DFT results

According to rVV10, hexachlorobenzene (C₆Cl₆) ((100) in-plane biaxial strain of +0.5%) (remark: doubtful) has a hole effective mass (harmonic mean over directions) of 3.018 m0. According to PBEsol, Rb2PtBrCl2I [Amm2] (remark: doubtful) has a hole effective mass (harmonic mean over directions) of 2.079 m0. At the PBEsol level, monoclinic ZnCd₂Mg₂Se₅ [#8] shows a hole effective mass (harmonic mean over directions) of 0.321 m0. According to rev-vdW-DF2, rhombohedral BSe [#166] (under an applied pressure of 4 GPa) has a hole effective mass (harmonic mean over directions) of 0.449 m0.